Within r2SCAN, AlZr₂SiTe₂ in P4̄m2 is found to have a magnetization M of 0.00 μB per atom.